Relaxed structures from a DFT study of these cases:
- a Si vacancy with N in place of C beside it near the interface of nitrided SiO2 on the polar faces of 4H-SiC
- a Si vacancy near the interface of nitrided SiO2 on the polar faces of 4H-SiC

They can include metastable forms and reference structures, such as a clean host or a free molecule. Learned potentials proposed many of the starting structures, and made any amorphous part.

A periodic cell (C82H3N14O62Si121, charge -1), relaxed in r2SCAN:
282
Lattice="11.0972 0 0 -0.4268 11.089 0 -0.4669 -0.38 26.8402" pbc="T T T"
C 7.978 0.711 0.548
C 2.015 2.068 0.727
C 3.274 7.298 0.708
C 0.196 7.957 0.7
C 10.118 2.949 0.808
C 6.327 6.527 0.769
N 4.992 1.388 0.932
C 1.202 5.067 0.876
N 8.362 8.794 0.897
N 5.391 9.575 0.877
N 10.531 10.98 0.908
N 7.082 3.619 0.978
N 4.18 4.293 0.984
N 9.237 5.834 1.013
N 2.435 10.259 0.951
Si 9.718 1.144 1.325
Si 5.013 7.863 1.3
Si 1.981 8.561 1.349
Si 10.033 9.298 1.314
Si 7.091 10.015 1.269
Si 1.564 0.333 1.38
Si 6.668 1.913 1.362
Si 3.745 2.598 1.383
Si 0.752 3.342 1.444
Si 8.763 4.146 1.446
Si 2.931 5.523 1.444
Si 8.036 7.085 1.421
Si 4.124 10.768 1.379
Si 5.828 4.786 1.452
Si -0.171 6.259 1.482
C 9.67 1.145 3.224
C 6.695 1.867 3.25
C 4.978 7.782 3.21
C 1.977 8.507 3.242
C 10.112 9.249 3.223
C 7.115 10.039 3.193
C 1.562 0.39 3.262
C 3.696 2.6 3.273
C 0.731 3.343 3.306
C 8.817 4.098 3.308
C 5.84 4.838 3.314
C 2.868 5.572 3.306
C -0.133 6.297 3.327
C 7.967 7.066 3.29
C 4.125 10.745 3.261
Si 6.261 0.151 3.891
Si 3.268 0.879 3.917
Si 0.286 1.614 3.908
Si 8.392 2.363 3.904
Si 5.408 3.099 3.916
Si 2.438 3.838 3.936
Si 10.533 4.572 3.94
Si 7.542 5.336 3.938
Si 4.566 6.072 3.925
Si 1.577 6.795 3.926
Si 9.677 7.547 3.922
Si 6.684 8.307 3.873
Si 3.696 9.017 3.881
Si 0.708 9.753 3.895
Si 8.822 10.499 3.862
C 6.259 0.148 5.784
C 3.266 0.882 5.807
C 0.284 1.619 5.795
C 8.393 2.362 5.793
C 5.407 3.103 5.799
C 2.429 3.843 5.814
C 10.532 4.58 5.813
C 7.541 5.331 5.815
C 4.56 6.072 5.81
C 1.573 6.799 5.809
C 9.675 7.545 5.803
C 6.679 8.291 5.774
C 3.696 9.016 5.779
C 0.712 9.753 5.787
C 8.82 10.495 5.764
Si 9.675 1.127 6.414
Si 6.683 1.871 6.424
Si 3.701 2.604 6.446
Si 0.719 3.346 6.434
Si 8.82 4.092 6.424
Si 5.831 4.831 6.436
Si 2.854 5.57 6.446
Si -0.137 6.312 6.431
Si 7.963 7.06 6.426
Si 4.976 7.797 6.432
Si 1.993 8.527 6.437
Si 10.104 9.271 6.419
Si 7.11 10.008 6.412
Si 4.123 10.742 6.434
Si 1.562 0.385 6.455
C 1.555 0.384 8.339
C 9.67 1.128 8.295
C 6.678 1.877 8.305
C 3.701 2.604 8.315
C 0.715 3.352 8.302
C 8.817 4.097 8.3
C 5.828 4.83 8.319
C 2.854 5.567 8.328
C -0.141 6.317 8.31
C 7.963 7.057 8.312
C 4.975 7.792 8.316
C 1.991 8.527 8.309
C 10.102 9.272 8.3
C 7.107 10.001 8.298
C 4.122 10.744 8.31
Si 7.95 0.639 8.916
Si 10.106 2.86 8.896
Si 7.113 3.601 8.936
Si 1.142 5.084 8.941
Si 9.253 5.823 8.932
Si 6.252 6.56 8.948
Si 0.293 8.05 8.939
Si 8.398 8.785 8.942
Si -0.146 -0.102 8.956
Si 4.964 1.371 8.955
Si 1.993 2.105 9.003
Si 4.124 4.32 8.974
Si 3.265 7.303 8.97
Si 5.391 9.516 8.966
Si 2.418 10.246 9.038
N 10.281 10.931 10.702
C 7.926 0.644 10.797
C 2.017 2.25 10.802
C 10.114 2.844 10.775
C 7.132 3.605 10.83
C 1.127 5.139 10.838
C 9.263 5.819 10.83
C 6.269 6.558 10.842
C 0.279 8.086 10.834
C 8.414 8.777 10.837
C 2.512 10.151 10.829
C 4.97 1.373 10.851
C 4.162 4.328 10.878
C 3.272 7.267 10.864
C 5.426 9.499 10.863
Si 9.652 1.096 11.309
Si 0.755 3.367 11.309
Si 6.667 1.877 11.431
Si 8.855 4.077 11.409
Si -0.134 6.365 11.447
Si 7.976 7.062 11.429
Si 10.122 9.334 11.428
Si 7.11 9.998 11.442
Si 3.657 2.579 11.464
Si 5.861 4.836 11.468
Si 2.867 5.564 11.458
Si 4.973 7.773 11.48
Si 2.001 8.571 11.475
Si 4.074 10.725 11.469
C 9.722 1.086 13.183
C 0.748 3.225 13.22
Si 0.432 1.421 13.349
C 6.73 1.884 13.308
C 8.9 4.066 13.341
C 8.002 7.066 13.302
C 7.122 10.005 13.339
C 3.737 2.598 13.421
C 5.918 4.838 13.389
C 2.869 5.552 13.374
C -0.125 6.329 13.38
C 4.98 7.737 13.416
C 1.981 8.478 13.391
C 10.146 9.33 13.359
C 4.149 10.724 13.397
Si 10.619 4.578 13.829
C 1.63 0.36 13.94
Si 8.475 2.337 13.87
Si 2.429 3.833 13.85
Si 7.649 5.347 13.919
Si 9.675 7.621 13.935
Si 3.69 8.993 13.945
Si 8.822 10.516 13.906
Si 6.278 0.158 13.95
Si 5.481 3.128 13.998
Si 4.584 5.991 14.037
Si 6.7 8.273 13.967
Si 3.348 0.875 14.113
Si 1.586 6.741 14.067
Si 0.75 9.72 14.137
C 0.836 3.754 14.825
O 8.535 2.167 15.509
H 0.6 2.957 15.528
O 7.949 5.441 15.537
H 6.724 8.264 15.45
O 8.641 10.728 15.549
O 3.507 8.898 15.579
N 6.404 0.427 15.701
O 3.766 1 15.722
O 4.558 5.673 15.681
N 9.521 7.755 15.662
N 5.486 3.127 15.766
N 1.643 6.726 15.861
N 0.757 9.326 15.881
Si 8.03 0.752 16.167
Si 5.188 1.491 16.329
Si 2.159 8.362 16.305
Si 8.998 6.301 16.42
Si 5.044 4.504 16.722
O 10.354 5.394 16.691
Si -0.603 8.718 16.73
Si 0.618 6.195 17.174
O 6.126 5.196 17.726
O 8.03 0.889 17.753
O 3.939 3.919 17.808
O 8.254 6.754 17.755
O 0.01 7.601 17.755
O 2.626 8.291 17.836
O 9.768 9.636 17.857
O 5.058 1.566 17.955
Si 6.895 6.367 18.52
O 1.157 5.599 18.617
Si 4.046 2.586 18.739
O 5.99 7.705 18.666
O 0.301 0.628 18.81
O 2.581 1.921 18.899
Si 7.662 0.404 19.243
Si 10.026 10.453 19.22
Si 2.495 8.802 19.343
O 2.072 10.361 19.304
O 6.06 10.364 19.277
Si 1.761 0.697 19.517
Si 5.566 8.866 19.712
O 9.025 -0.233 19.798
O 7.436 5.839 19.944
Si 0.688 6.35 20.02
O 3.978 8.791 19.984
O 7.422 1.743 20.116
O 10.145 6.217 20.126
O 1.46 7.801 20.104
O 4.594 2.837 20.233
O -0.363 9.802 20.567
O 8.922 3.898 20.847
Si 8.804 5.527 20.752
O 1.482 0.836 21.125
O 6.266 8.482 21.111
Si 7.915 2.715 21.326
O 1.182 5.633 21.398
Si 5.119 2.63 21.743
Si 0.234 10.686 21.814
O 6.544 3.392 21.888
O 5.433 1.084 22.143
O 8.57 6.121 22.229
O 7.629 10.43 22.169
O 8.641 1.851 22.492
Si 6.625 9.217 22.487
O 10.552 0.105 22.743
O 3.99 3.128 22.772
O 1.264 9.917 22.802
Si 8.992 0.351 23
Si 1.284 5.781 23.001
O 5.319 9.817 23.22
O 2.334 6.926 23.446
O 7.331 8.158 23.436
Si 5.286 0.242 23.521
Si 7.724 6.606 23.495
O 1.829 4.376 23.559
O 6.39 5.705 23.675
O -0.106 6.128 23.739
O 3.728 0.227 23.869
Si 3.182 3.668 24.054
Si 2.038 10.368 24.163
O 8.65 0.033 24.569
O 4.579 7.325 24.682
O 6.155 0.862 24.76
O 4.194 4.689 24.795
Si 5.29 5.873 24.839
O 8.63 6.544 24.812
Si 2.982 7.528 24.794
O 2.567 9.065 24.931
O 1.506 0.144 25.124
O 2.646 2.537 25.078
Si 10.119 6.059 25.105
O -0.058 2.17 25.216
O 8.266 2.377 25.35
Si 7.609 0.869 25.516
O 9.972 4.476 25.464
Si 1.417 1.661 25.696
Si 9.728 2.919 25.834
O 2.523 6.71 26.125
O -0.298 7.156 26.125
O 6.121 5.886 26.215
H 0.782 4.692 26.626

A periodic cell (C82H3N14O62Si121, charge -1), relaxed in r2SCAN:
282
Lattice="11.0972 0 0 -0.4268 11.089 0 -0.4669 -0.38 26.8402" pbc="T T T"
C 7.983 0.706 0.54
C 2.022 2.063 0.715
C 3.281 7.294 0.696
C 0.204 7.954 0.687
C 10.125 2.945 0.796
C 6.336 6.523 0.757
N 5 1.382 0.92
C 1.21 5.064 0.863
N 8.37 8.791 0.886
N 5.4 9.571 0.866
N 2.445 10.255 0.94
N 10.539 10.975 0.895
N 7.089 3.614 0.966
N 4.188 4.289 0.971
N 9.245 5.83 1.004
Si 9.725 1.139 1.311
Si 6.676 1.907 1.349
Si 5.022 7.859 1.286
Si 1.989 8.556 1.336
Si 10.041 9.294 1.3
Si 7.099 10.012 1.258
Si 1.571 0.328 1.364
Si 3.753 2.593 1.366
Si 0.759 3.338 1.428
Si 8.771 4.142 1.432
Si 5.837 4.783 1.437
Si 2.939 5.52 1.429
Si 8.044 7.082 1.409
Si 4.134 10.763 1.365
Si -0.163 6.256 1.468
C 1.571 0.383 3.248
C 9.678 1.138 3.211
C 6.706 1.861 3.236
C 4.988 7.779 3.199
C 1.987 8.503 3.23
C 10.12 9.244 3.209
C 7.123 10.034 3.184
C 4.136 10.739 3.249
C 3.708 2.595 3.257
C 0.74 3.339 3.29
C 8.825 4.093 3.295
C 5.85 4.835 3.298
C 2.877 5.57 3.292
C -0.124 6.294 3.315
C 7.975 7.063 3.279
Si 8.831 10.492 3.85
Si 6.271 0.146 3.881
Si 3.278 0.873 3.897
Si 0.294 1.609 3.887
Si 8.402 2.358 3.891
Si 5.424 3.095 3.897
Si 2.449 3.835 3.914
Si 10.54 4.568 3.922
Si 7.551 5.334 3.925
Si 4.577 6.069 3.91
Si 1.586 6.792 3.912
Si 9.684 7.544 3.91
Si 6.693 8.303 3.865
Si 3.705 9.012 3.869
Si 0.715 9.744 3.878
C 6.27 0.144 5.777
C 3.277 0.876 5.787
C 0.292 1.611 5.774
C 8.407 2.356 5.78
C 5.433 3.1 5.777
C 2.444 3.84 5.79
C 10.541 4.578 5.793
C 7.551 5.33 5.801
C 4.574 6.069 5.794
C 1.583 6.796 5.797
C 9.682 7.543 5.792
C 6.688 8.288 5.771
C 3.705 9.011 5.772
C 0.718 9.741 5.772
C 8.828 10.485 5.753
Si 1.565 0.373 6.413
Si 9.683 1.114 6.397
Si 6.702 1.866 6.419
Si 3.73 2.605 6.402
Si 0.728 3.343 6.4
Si 8.828 4.09 6.409
Si 5.846 4.828 6.426
Si 2.87 5.567 6.423
Si -0.133 6.31 6.415
Si 7.972 7.055 6.423
Si 4.986 7.791 6.426
Si 2.001 8.521 6.426
Si 10.11 9.263 6.417
Si 7.12 10.004 6.412
Si 4.135 10.738 6.417
C 1.554 0.368 8.305
C 9.681 1.108 8.271
C 6.702 1.869 8.304
C 3.746 2.608 8.259
C 0.725 3.348 8.262
C 8.824 4.094 8.277
C 5.841 4.827 8.31
C 2.872 5.568 8.299
C -0.138 6.317 8.288
C 7.972 7.05 8.311
C 4.983 7.787 8.315
C 1.998 8.524 8.315
C 10.109 9.264 8.305
C 7.117 10 8.303
C 4.135 10.741 8.303
Si 7.977 0.635 8.942
Si 4.991 1.374 8.945
Si 2.042 2.098 8.866
Si 10.097 2.839 8.86
Si 7.127 3.598 8.939
Si 1.156 5.096 8.898
Si 9.263 5.811 8.934
Si -0.154 -0.109 8.968
Si 4.135 4.323 8.957
Si 6.262 6.553 8.95
Si 3.275 7.292 8.968
Si 0.289 8.035 8.952
Si 8.402 8.776 8.95
Si 5.406 9.508 8.961
Si 2.425 10.257 8.974
C 2.116 2.241 10.64
C 10.098 2.81 10.705
N 10.314 10.921 10.719
C 7.975 0.643 10.835
C 4.999 1.378 10.842
C 7.141 3.602 10.831
C 1.147 5.12 10.756
C 9.268 5.8 10.831
C 6.266 6.551 10.843
C 8.403 8.77 10.842
C 2.529 10.165 10.826
C 4.151 4.336 10.866
C 3.262 7.286 10.873
C 0.265 8.056 10.856
C 5.41 9.498 10.862
Si 0.746 3.312 11.155
Si 9.725 1.107 11.406
Si 8.876 4.052 11.433
Si 7.982 7.046 11.443
Si 6.699 1.877 11.45
Si 3.688 2.576 11.487
Si 5.864 4.826 11.482
Si 2.833 5.54 11.496
Si -0.13 6.298 11.489
Si 4.974 7.764 11.503
Si 1.955 8.543 11.527
Si 10.108 9.327 11.458
Si 7.117 10.006 11.466
Si 4.122 10.76 11.51
C 0.753 3.29 12.88
C 9.752 1.148 13.296
C 6.695 1.881 13.321
C 8.911 4.043 13.348
C 8.001 7.052 13.308
C 3.687 2.594 13.412
C 5.906 4.828 13.393
C 2.825 5.5 13.429
C -0.129 6.251 13.435
C 4.968 7.724 13.424
C 1.96 8.491 13.407
C 10.129 9.325 13.375
C 7.119 10.008 13.355
C 4.133 10.719 13.405
C 1.58 0.42 13.941
Si 0.396 1.795 13.931
Si 8.436 2.342 13.902
Si 2.215 3.727 13.902
Si -0.361 4.367 13.891
Si 7.665 5.319 13.921
Si 9.685 7.587 13.95
Si 8.828 10.549 13.939
Si 6.266 0.158 13.97
Si 5.429 3.121 13.997
Si 6.701 8.261 13.976
Si 3.679 8.983 13.954
Si 3.31 0.878 14.121
Si 4.552 5.961 14.052
Si 1.564 6.723 14.088
Si 0.725 9.774 14.142
C 0.725 3.346 15.2
O 8.46 2.181 15.547
O 7.94 5.431 15.543
H 6.715 8.25 15.459
O 3.489 8.899 15.583
O 8.616 10.726 15.585
N 6.375 0.414 15.717
O 3.747 0.991 15.727
O 4.56 5.681 15.699
N 9.509 7.749 15.673
N 5.448 3.122 15.766
N 1.631 6.735 15.879
N 0.736 9.337 15.886
Si 7.999 0.752 16.19
Si 5.161 1.488 16.334
H 0.708 3.351 16.29
Si 2.137 8.374 16.315
Si 8.986 6.293 16.424
Si 5.029 4.5 16.729
O 10.341 5.402 16.719
Si -0.62 8.718 16.737
Si 0.605 6.201 17.186
O 6.118 5.177 17.737
O 7.998 0.878 17.776
O 3.924 3.924 17.821
O 8.236 6.753 17.756
O 0.009 7.613 17.769
O 2.616 8.321 17.844
O 9.746 9.632 17.866
O 5.036 1.564 17.962
Si 6.885 6.353 18.524
O 1.158 5.604 18.623
Si 4.036 2.591 18.749
O 5.978 7.689 18.682
O 0.303 0.617 18.812
O 2.572 1.933 18.933
Si 10.02 10.45 19.223
Si 7.653 0.396 19.267
O 6.059 10.349 19.313
O 2.081 10.371 19.344
Si 2.491 8.808 19.358
Si 1.754 0.701 19.534
Si 5.559 8.848 19.73
O 9.028 -0.222 19.817
O 7.434 5.825 19.947
Si 0.687 6.353 20.023
O 3.972 8.778 20.002
O 7.414 1.739 20.137
O 10.144 6.216 20.132
O 1.457 7.803 20.116
O 4.606 2.846 20.236
O -0.368 9.79 20.568
Si 8.804 5.525 20.754
O 8.925 3.896 20.865
O 1.454 0.839 21.141
O 6.256 8.456 21.131
Si 7.919 2.711 21.339
O 1.185 5.626 21.396
Si 5.124 2.628 21.744
Si 0.226 10.671 21.816
O 6.55 3.385 21.912
O 5.428 1.078 22.143
O 8.57 6.133 22.227
O 7.61 10.427 22.171
O 8.655 1.842 22.498
Si 6.614 9.209 22.497
O 10.544 0.067 22.758
O 3.991 3.125 22.771
O 1.267 9.906 22.798
Si 8.987 0.336 22.999
Si 1.288 5.777 22.995
O 5.308 9.81 23.229
O 2.338 6.923 23.439
Si 5.282 0.239 23.519
Si 7.725 6.609 23.494
O 7.33 8.162 23.455
O 1.83 4.375 23.564
O 6.391 5.705 23.667
O -0.103 6.128 23.732
O 3.724 0.226 23.87
Si 3.185 3.666 24.05
Si 2.038 10.362 24.156
O 8.644 0.021 24.57
O 4.582 7.322 24.682
O 6.152 0.862 24.759
O 4.197 4.686 24.793
Si 5.293 5.869 24.831
O 8.631 6.536 24.811
Si 2.985 7.525 24.785
O 2.57 9.061 24.929
O 1.504 0.136 25.119
O 2.649 2.533 25.074
Si 10.122 6.054 25.095
O -0.055 2.163 25.205
O 8.267 2.372 25.343
Si 7.607 0.865 25.507
O 9.978 4.471 25.456
Si 1.42 1.655 25.683
Si 9.731 2.913 25.82
O 2.524 6.705 26.116
O -0.291 7.151 26.114
O 6.129 5.882 26.205
H 0.789 4.69 26.613

A periodic cell (C82H3N14O62Si121, net moment 1 μB), relaxed in r2SCAN:
282
Lattice="11.0972 0 0 -0.4268 11.089 0 -0.4669 -0.38 26.8402" pbc="T T T"
C 7.981 0.703 0.542
C 2.019 2.06 0.717
C 3.28 7.29 0.696
C 0.202 7.95 0.688
C 10.123 2.941 0.797
C 6.335 6.519 0.757
N 4.998 1.378 0.923
C 1.208 5.059 0.865
N 8.368 8.787 0.889
N 5.399 9.568 0.868
N 2.443 10.251 0.943
N 10.537 10.972 0.898
N 7.087 3.61 0.969
N 4.186 4.285 0.974
N 9.243 5.826 1.007
Si 9.723 1.137 1.309
Si 6.675 1.904 1.348
Si 5.021 7.855 1.282
Si 1.987 8.553 1.335
Si 10.04 9.29 1.297
Si 7.097 10.009 1.255
Si 1.57 0.325 1.362
Si 3.751 2.589 1.363
Si 0.757 3.333 1.427
Si 8.769 4.137 1.43
Si 5.835 4.779 1.435
Si 2.938 5.516 1.426
Si 8.042 7.078 1.407
Si 4.132 10.76 1.363
Si -0.165 6.252 1.466
C 9.677 1.135 3.214
C 6.704 1.857 3.239
C 4.986 7.774 3.199
C 1.985 8.499 3.232
C 10.118 9.241 3.212
C 7.122 10.03 3.185
C 1.57 0.379 3.251
C 3.706 2.591 3.26
C 0.738 3.335 3.293
C 8.823 4.089 3.297
C 5.849 4.831 3.301
C 2.876 5.565 3.293
C -0.127 6.29 3.316
C 7.973 7.059 3.281
C 4.134 10.735 3.251
Si 8.829 10.488 3.847
Si 6.27 0.142 3.877
Si 3.277 0.869 3.894
Si 0.293 1.604 3.886
Si 8.4 2.354 3.889
Si 5.422 3.091 3.895
Si 2.447 3.831 3.911
Si 10.538 4.564 3.919
Si 7.549 5.33 3.922
Si 4.576 6.064 3.906
Si 1.584 6.787 3.907
Si 9.683 7.54 3.907
Si 6.692 8.299 3.861
Si 3.704 9.007 3.864
Si 0.714 9.741 3.876
C 6.27 0.14 5.778
C 3.277 0.872 5.792
C 0.292 1.607 5.78
C 8.405 2.352 5.784
C 5.429 3.095 5.781
C 2.442 3.836 5.793
C 10.538 4.574 5.795
C 7.55 5.326 5.803
C 4.572 6.065 5.795
C 1.58 6.789 5.796
C 9.68 7.539 5.794
C 6.686 8.284 5.771
C 3.704 9.005 5.772
C 0.718 9.738 5.776
C 8.827 10.481 5.755
Si 1.566 0.369 6.41
Si 9.681 1.11 6.395
Si 6.7 1.861 6.415
Si 3.726 2.602 6.399
Si 0.725 3.341 6.396
Si 8.826 4.085 6.405
Si 5.844 4.825 6.421
Si 2.868 5.563 6.417
Si -0.135 6.306 6.409
Si 7.97 7.051 6.418
Si 4.986 7.786 6.42
Si 2 8.512 6.416
Si 10.108 9.26 6.413
Si 7.119 10 6.407
Si 4.136 10.732 6.408
C 1.556 0.361 8.318
C 9.68 1.104 8.276
C 6.698 1.865 8.307
C 3.738 2.605 8.268
C 0.723 3.345 8.267
C 8.822 4.09 8.28
C 5.84 4.823 8.312
C 2.87 5.562 8.3
C -0.14 6.312 8.288
C 7.971 7.046 8.312
C 4.982 7.782 8.315
C 1.997 8.511 8.309
C 10.108 9.262 8.308
C 7.117 9.996 8.304
C 4.136 10.734 8.301
Si 7.974 0.631 8.938
Si 4.988 1.369 8.94
Si 2.031 2.094 8.85
Si 10.092 2.837 8.857
Si 7.124 3.594 8.936
Si 1.154 5.095 8.893
Si 9.26 5.807 8.93
Si 6.262 6.549 8.947
Si 0.287 8.029 8.944
Si 8.4 8.772 8.944
Si 2.429 10.236 8.946
Si -0.155 -0.113 8.965
Si 4.136 4.322 8.952
Si 3.276 7.283 8.96
Si 5.408 9.502 8.953
C 2.11 2.274 10.649
C 10.094 2.81 10.709
N 10.336 10.929 10.733
C 7.975 0.639 10.837
C 4.994 1.373 10.845
C 7.137 3.599 10.832
C 1.146 5.124 10.763
C 9.265 5.798 10.833
C 6.264 6.548 10.844
C 8.403 8.77 10.841
C 2.557 10.113 10.802
C 4.148 4.329 10.868
C 3.266 7.27 10.872
C 0.263 8.053 10.854
C 5.411 9.491 10.861
Si 0.721 3.338 11.165
Si 9.722 1.107 11.405
Si 6.699 1.876 11.449
Si 8.868 4.054 11.433
Si 7.979 7.045 11.441
Si 10.106 9.323 11.448
Si 3.712 2.588 11.495
Si 5.864 4.825 11.483
Si 2.836 5.537 11.497
Si -0.136 6.299 11.488
Si 4.975 7.758 11.501
Si 1.961 8.504 11.512
Si 7.117 10.002 11.463
Si 4.141 10.752 11.5
C 0.75 3.298 12.893
C 9.746 1.153 13.302
C 6.691 1.885 13.322
C 7.997 7.058 13.307
C 3.688 2.604 13.414
C 8.907 4.048 13.352
C 5.905 4.834 13.397
C 2.822 5.505 13.435
C -0.131 6.257 13.44
C 4.963 7.728 13.426
C 1.959 8.496 13.396
C 10.126 9.331 13.369
C 7.114 10.01 13.356
C 4.129 10.725 13.398
Si 8.425 2.349 13.909
Si 2.214 3.74 13.911
Si -0.374 4.385 13.899
Si 7.664 5.327 13.926
Si 8.817 10.552 13.943
Si 6.268 0.164 13.973
C 1.575 0.438 13.988
Si 0.346 1.837 13.954
Si 5.438 3.132 14.009
Si 9.677 7.59 13.952
Si 6.698 8.263 13.981
Si 3.678 8.986 13.954
Si 3.359 0.901 14.125
Si 4.551 5.966 14.061
Si 1.561 6.728 14.095
Si 0.709 9.729 14.14
C 0.714 3.351 15.212
O 7.948 5.442 15.543
H 6.712 8.253 15.463
O 8.454 2.182 15.551
O 3.48 8.925 15.579
O 8.61 10.733 15.586
N 6.365 0.419 15.718
O 3.734 0.994 15.731
O 4.554 5.683 15.704
N 9.507 7.768 15.671
N 5.441 3.125 15.772
N 1.628 6.763 15.88
N 0.732 9.371 15.876
Si 7.99 0.755 16.203
Si 5.157 1.495 16.349
H 0.689 3.337 16.301
Si 2.139 8.397 16.326
Si 8.986 6.309 16.43
Si 5.029 4.509 16.743
O 10.349 5.425 16.709
Si -0.633 8.743 16.738
Si 0.605 6.226 17.197
O 6.127 5.19 17.732
O 7.984 0.883 17.783
O 3.927 3.93 17.829
O 8.237 6.771 17.757
O 0.012 7.645 17.759
O 2.611 8.356 17.849
O 9.743 9.662 17.861
O 5.022 1.566 17.968
Si 6.888 6.364 18.533
O 1.159 5.628 18.623
O 5.978 7.697 18.684
O 0.311 0.628 18.811
Si 4.034 2.602 18.769
O 2.568 1.949 18.945
Si 10.023 10.467 19.23
Si 7.65 0.405 19.284
O 6.059 10.356 19.322
Si 2.492 8.826 19.375
O 2.09 10.39 19.361
Si 1.753 0.716 19.553
Si 5.562 8.853 19.742
O 9.031 -0.209 19.819
O 7.442 5.828 19.946
Si 0.69 6.361 20.038
O 3.974 8.78 20.007
O 7.416 1.753 20.142
O 10.148 6.223 20.131
O 1.455 7.814 20.116
O 4.617 2.855 20.245
O -0.363 9.8 20.565
Si 8.809 5.533 20.763
O 8.93 3.905 20.875
O 6.262 8.455 21.137
O 1.443 0.852 21.153
Si 7.924 2.72 21.352
O 1.192 5.63 21.401
Si 5.13 2.634 21.758
Si 0.224 10.674 21.825
O 6.555 3.392 21.924
O 5.433 1.083 22.147
O 8.572 6.152 22.228
O 7.603 10.436 22.169
O 8.661 1.845 22.503
Si 6.614 9.213 22.504
O 10.539 0.058 22.765
O 3.991 3.128 22.777
O 1.271 9.906 22.797
Si 8.984 0.337 23.004
Si 1.291 5.778 23.003
O 5.303 9.812 23.229
O 2.342 6.924 23.443
Si 5.279 0.24 23.522
Si 7.725 6.619 23.5
O 7.333 8.173 23.466
O 1.83 4.375 23.569
O 6.391 5.714 23.666
O -0.103 6.128 23.733
O 3.72 0.231 23.869
Si 3.185 3.667 24.057
Si 2.038 10.362 24.157
O 8.639 0.019 24.573
O 4.584 7.325 24.696
O 6.147 0.861 24.764
O 4.198 4.688 24.799
Si 5.295 5.871 24.833
O 8.631 6.537 24.816
Si 2.986 7.527 24.79
O 2.572 9.063 24.933
O 1.503 0.135 25.121
O 2.649 2.534 25.081
Si 10.122 6.053 25.095
O -0.057 2.162 25.207
O 8.264 2.371 25.346
Si 7.604 0.865 25.508
O 9.977 4.47 25.46
Si 1.419 1.654 25.682
Si 9.729 2.913 25.819
O 2.52 6.705 26.119
O -0.291 7.148 26.118
O 6.134 5.876 26.208
H 0.786 4.685 26.615
